First-principles data

With PBEsol on r2SCAN geometries, we obtain for Rh solute in TiC (titanium carbide) in Fm$\bar{3}$m (element-rich limits at μ$_i$ = μ$_i$(pure element) or where a vacancy formation energy reaches zero, other compounds neglected) (remark: the same calculation in r2SCAN missed its lab check) a Ti-rich equilibrium activation enthalpy of diffusion via V_C, with its most stable site as the zero of energy of 3.93 eV and an equilibrium activation energy Q for diffusion via C vacancies in the C-rich limit, measured from its lowest-energy site of 5.94 eV.

With optB86b-vdW on r2SCAN geometries, we obtain for Ir solute in WC (tungsten carbide) in P$\bar{6}$m2 (element-rich limits at μ$_i$ = μ$_i$(pure element) or where a vacancy formation energy reaches zero, other compounds neglected) (remark: the same calculation in r2SCAN missed its lab check; this route is in doubt) a W-rich equilibrium activation enthalpy of diffusion via V_C, with its most stable site as the zero of energy of 10.21 eV and an equilibrium activation energy Q for diffusion via C vacancies in the C-rich limit, measured from its lowest-energy site of 11.68 eV.